At the MACE-MPA-0 (machine-learned potential) level, Co$_5$PtFeMn in Pmmm, #47 (uniaxial strain ∥ [010]: +2%, transverse dimensions constant) shows an E(ε) − E(0) of 4.799 meV/atom and an axial stress under uniaxial loading (tensile positive) of 6.129 GPa.
At the rVV10 level, MoWO$_6$ in P2$_1$/m, #11 ((001) biaxial strain, ε$_∥$ = +2%, ε$_⊥$ = 0) (remark: doubtful) shows an E(ε) − E(0) of 9.302 meV/atom.
At the GFN1-xTB (tight binding) level, AlGa$_3$As$_4$ in Cm, #8 ((010)-plane biaxial strain: -1.5%) shows an E(ε) − E(0) of 3.693 meV/atom and an average in-plane stress (tensile positive) of -1.696 GPa.
According to rVV10, a sheet of C (-1.5% biaxial strain in its plane) has an E(ε) − E(0) of 15.85 meV/atom and a mean in-plane 2D stress (positive = tensile) of -6.588 N/m.
At the SevenNet-0+D3(BJ) (machine-learned potential) level, Ba2ZrTiO6 in Pmm2 (-2% biaxial strain in the (001) plane) shows an E(ε) − E(0) of 11.14 meV/atom and an average in-plane stress (tensile positive) of -6.230 GPa.
At the rigid-ion Morse (force field) level, Zn$_4$MgO$_5$ in R3m, #160 ((0001) biaxial strain, ε$_∥$ = +1%, ε$_⊥$ = 0) shows an E(ε) − E(0) of 2.388 meV/atom and an average in-plane stress (tensile positive) of 3.178 GPa.
At the PET-MAD-S 1.6 (machine-learned potential) level, Ti$_4$TaC$_5$ in R$\bar{3}$m, #166 ((0001) biaxial strain, ε$_∥$ = +1.5%, ε$_⊥$ = 0) shows an E(ε) − E(0) of 8.253 meV/atom and an average in-plane stress (tensile positive) of 8.285 GPa.
According to MACE-MPA-0 (machine-learned potential), bismuth vanadium tetraoxide in P4/nbm, #125 (uniaxial strain ∥ [100]: +2.4%, transverse dimensions constant) has an E(ε) − E(0) of 3.163 meV/atom and an axial stress under uniaxial loading (tensile positive) of 3.087 GPa.
At the MACE-MPA-0 (machine-learned potential) level, rock-salt tin antimonide in Fm$\bar{3}$m, #225 (uniaxial strain ∥ [111]: +2%, transverse dimensions constant) shows an E(ε) − E(0) of 2.253 meV/atom and an axial stress under uniaxial loading (tensile positive) of 1.218 GPa.
According to PET-MAD-S 1.6+D3(BJ) (machine-learned potential), GaAl$_2$InSc$_4$N$_8$ in P2/m, #10 (+2% uniaxial deformation along [010]) has an E(ε) − E(0) of 4.929 meV/atom and an axial stress under uniaxial loading (tensile positive) of 7.615 GPa.
According to PBE+D3(BJ), CsO$_3$Cl in R3m, #160 ((11$\bar{2}$0)-plane biaxial strain: +1.5%) has an E(ε) − E(0) of 0.823 meV/atom and an average in-plane stress (tensile positive) of 0.408 GPa.
At the PET-OMat-S+D3(BJ) (machine-learned potential) level, Ga2S2Te in I41md (+1.6% biaxial strain in the (001) plane) shows an E(ε) − E(0) of 2.421 meV/atom and an average in-plane stress (tensile positive) of 0.954 GPa.
According to LDA, wurtzite CdS in P63mc (+0.8% biaxial strain in the (0001) plane) has an E(ε) − E(0) of 0.828 meV/atom and an average in-plane stress (tensile positive) of 0.823 GPa.
According to SevenNet-l3i5 (machine-learned potential), alpha-SnCN$_2$H$_5$I$_3$ in Amm2, #38 (+3% uniaxial deformation along [010]) has an E(ε) − E(0) of 0.476 meV/atom and an axial stress under uniaxial loading (tensile positive) of 0.239 GPa.
At the rigid-ion Morse (force field) level, Ti$_3$ZrO$_8$ in Cm, #8 ((010)-plane biaxial strain: +1.5%) shows an E(ε) − E(0) of 5.797 meV/atom and an average in-plane stress (tensile positive) of 4.852 GPa.
According to Stillinger-Weber (force field), HgCdS$_2$ in P3m1, #156 (+1% uniaxial deformation along [11$\bar{2}$0]) has an E(ε) − E(0) of 0.662 meV/atom and an axial stress under uniaxial loading (tensile positive) of 0.851 GPa.
According to GFN1-xTB (tight binding), w-BN in P63mc (-0.75% biaxial strain in the (0001) plane) has an E(ε) − E(0) of 2.245 meV/atom and an average in-plane stress (tensile positive) of -8.248 GPa.
At the GFN1-xTB (tight binding) level, γ-trisilicon tetranitride ((001)-plane biaxial strain: +0.5%) shows an E(ε) − E(0) of 0.720 meV/atom and an average in-plane stress (tensile positive) of 2.541 GPa.
At the LDA level, delta-WN in P-6m2 (+3.6% uniaxial strain along [1-100], other dimensions held) (remark: doubtful) shows an E(ε) − E(0) of 26.52 meV/atom.
According to PBEsol, SnPb$_3$STe$_3$ in P4/mmm, #123 ((001)-plane biaxial strain: -0.5%) has an E(ε) − E(0) of 0.707 meV/atom and an average in-plane stress (tensile positive) of -0.713 GPa.
According to PET-OMat-S (machine-learned potential), Mg3CdO4 in Pm-3m (+2% biaxial strain in the (001) plane, other dimensions held) has an E(ε) − E(0) of 8.259 meV/atom and an average in-plane stress (tensile positive) of 5.691 GPa.
According to PBE, AlGaIn₄N₆ in Cm (+2% strain along [001], no Poisson relaxation) (remark: doubtful: it includes the strain energy of another functional's geometry) has an E(ε) − E(0) of -4.701 meV/atom.
According to PBE, SnPbSTe in R3m, #160 ((11$\bar{2}$0)-plane biaxial strain: +2.4%) has an E(ε) − E(0) of 5.297 meV/atom and an average in-plane stress (tensile positive) of 1.257 GPa.
At the Stillinger-Weber (force field) level, zinc-blende ZnS in F-43m (+0.5% biaxial strain in the (001) plane) shows an E(ε) − E(0) of 0.259 meV/atom and an average in-plane stress (tensile positive) of 0.415 GPa.
At the PET-OMAD-S+D3(BJ) (machine-learned potential) level, GaIn$_3$Te$_2$Se$_2$ in P3m1, #156 ((0001)-plane biaxial strain: +1%) shows an E(ε) − E(0) of 1.401 meV/atom and an average in-plane stress (tensile positive) of 0.749 GPa.
According to MACE-MPA-0 (machine-learned potential), GaIn$_3$O$_6$ in R3, #146 ((0001)-plane biaxial strain: +2%) has an E(ε) − E(0) of 9.509 meV/atom and an average in-plane stress (tensile positive) of 6.095 GPa.
At the MACE-MPA-0 (machine-learned potential) level, a 2D sheet of AgBP$_2$S$_6$ (isotropic in-plane strain of +0.75%) shows an E(ε) − E(0) of 0.811 meV/atom and a mean in-plane 2D stress (positive = tensile) of 0.510 N/m.
According to r2SCAN, Ba$_3$Si$_6$N$_2$O$_{12}$ in P$\bar{3}$, #147 (-1% uniaxial deformation along [1$\bar{1}$00]) has an E(ε) − E(0) of 0.692 meV/atom and an axial stress under uniaxial loading (tensile positive) of -1.405 GPa.
According to rigid-ion Morse (force field), zinc metasilicate in C2/m, #12 ((010)-plane biaxial strain: -1.6%) (remark: doubtful: it relaxed to a cell whose proportions differ from the given one's by over 8%) has an E(ε) − E(0) of 3.293 meV/atom and an average in-plane stress (tensile positive) of -2.938 GPa.
According to CHGNet 0.3.0+D3(BJ) (machine-learned potential), gallium(III) antimonide ((111)-plane biaxial strain: -1.5%) has an E(ε) − E(0) of 0.429 meV/atom and an average in-plane stress (tensile positive) of -0.340 GPa.
According to r2SCAN, Sn$_3$SiGe$_4$ in Cm, #8 ((001)-plane biaxial strain: -0.5%) has an E(ε) − E(0) of 0.486 meV/atom and an average in-plane stress (tensile positive) of -0.587 GPa.
At the CHGNet 0.3.0 (machine-learned potential) level, TiHfN$_2$ in P$\bar{6}$m2, #187 (uniaxial strain ∥ [1$\bar{1}$00]: +2%, transverse dimensions constant) shows an E(ε) − E(0) of 4.521 meV/atom and an axial stress under uniaxial loading (tensile positive) of 6.736 GPa.